MgCd₅Se₂Te₄ (P3m1, No. 156) by DFT-PBEsol => lattice constant a 4.476 Å, lattice constant c 21.96 Å, density 5.468 g/cm^3, mean nearest-neighbour distance 2.720 Å
ordered MnP₀.₂₅As₀.₇₅ (Pm, No. 6), +3.6% uniaxial deformation along [001], cell otherwise fixed by DFT-HSE06 => density of states N(E) averaged over approximately E_F ± 0.2 eV 0.388 states/eV per atom, spin polarisation near the Fermi level 1.51 %, largest on-site spin moment 3.465 μ_B
ordered Ga₀.₅Al₀.₅P₀.₅Sb₀.₅ (P4̄m2, No. 115) by DFT-PBEsol => bulk modulus 66 GPa
YAlCl₆ (C2, No. 5), (001)-plane biaxial strain: +2%, cell clamped out of plane by rev-vdW-DF2 (remark: doubtful) => orientationally averaged effective hole mass (harmonic average) 1.742 mₑ
Ir₅CoAl₄ (P4/mmm, No. 123), (001)-plane biaxial strain: +1%, cell clamped out of plane by DFT-PBEsol => mean nearest-neighbour distance 2.578 Å, d_min(Al–first shell) 2.558 Å, d_max from Al to its first coordination shell 3.043 Å
BaPb2Ag3O6 (C2/m) by DFT-PBEsol => ΔE_f -0.88 eV/atom
Lu₂S₂Te (Immm, No. 71) by rev-vdW-DF2 => average volume per atom 27.6 A^3/atom
In₂Ga₃AlAs₆ (C222, No. 21), (001)-plane biaxial strain: -1.5% by TM => average volume per atom 23.9 A^3/atom
ordered Hg₀.₄Cd₀.₆S₀.₈Te₀.₂ (R3m, No. 160), (101̄0)-plane biaxial strain: +2.25%, cell clamped out of plane by vdW-DF => calculated VBM–CBM gap 0.00 eV
ordered Cs₂AuSb₀.₅P₀.₅ (Amm2, No. 38) by rSCAN => CBM effective mass 0.48 mₑ
BiInSb₂Te₆ (Imm2, No. 44) by DFT-r2SCAN => density of states N(E) averaged over approximately E_F ± 0.2 eV 0.440 states/eV per atom
TaRu₄Au (F4̄3m, No. 216), in the TaFe₄Au lattice by MACE-MPA-0 (machine-learned potential) => bulk modulus 628 GPa
NaAlAs (C2/m, No. 12), in the NaInAs lattice by DFT-PBEsol => density of states N(E) averaged over approximately E_F ± 0.2 eV 0.070 states/eV per atom
C12H14MnN4O14 (P-1), at 0.5 GPa by rVV10 => calculated VBM–CBM gap 0.00 eV
CrIr₃ (Pm3̄m, No. 221), under uniaxial strain of +0.75% in the [111] direction by WC => calculated VBM–CBM gap 0.00 eV
MgTaNi₂ (P4/mmm, No. 123) by SevenNet-l3i5 (machine-learned potential) => ΔE_f -0.24 eV/atom
NaLaIn₂I₆ (R3, No. 146), under uniaxial strain of -4.5% in the [0001] direction by DFT-HSE06 (remark: doubtful: two programs disagree under PBEsol) => CBM effective mass 1.56 mₑ
C4H6N4O4 (R-3), at 6 GPa by r²SCAN+D3(BJ) (remark: without LO-TO splitting) => highest optical phonon frequency at Γ 3537 1/cm
CoNiAg (P3m1, No. 156) by SevenNet-0 (machine-learned potential) => lowest zone-center optical phonon frequency (negative if imaginary) 65.89 1/cm
PbFeC₂O₆ (R3̄m, No. 166) by DFT-PBEsol => ΔE_f -1.29 eV/atom
ZnSbAs (P2₁3, No. 198), under 1 GPa pressure by DFT-PBEsol => density of states N(E) averaged over approximately E_F ± 0.4 eV 0.499 states/eV per atom
LiMoPO (Pmma, No. 51), (100)-plane biaxial strain: +1.2% by DFT-HSE06 => calculated VBM–CBM gap 0.00 eV
WAu₅ (Cmmm, No. 65) by HISS => average volume per atom 17.0 A^3/atom
ordered Al₀.₅Ga₁.₅Sn₂O₇ (P1, No. 1) by DFT-r2SCAN => CBM effective mass 0.30 mₑ